Simulation summary

At the r2SCAN level, Sc₃GeSe₂ (Immm) shows a bulk modulus of 84 GPa.
At the r2SCAN level, a He interstitial in Nb₂O₅ (C2/m) shows an interstitial helium binding energy of -0.13 eV, a ΔV_rel(He_i) of -0.7 Å³ and a net spin moment change of the simulation cell after inserting one helium atom of 0.00 μ_B.
According to r2SCAN, ScSe₂ (C2/m) has an atomic volume of 24.4 A^3/atom.
At the r2SCAN+rVV10 level, Nb₂TeSe₃I₄ (Pc) shows a density of 4.96 g/cm3, a formation energy ΔEcp relative to the most competing phases of 77 meV atom⁻¹ and a cohesive energy of the solid of 3.56 eV atom⁻¹.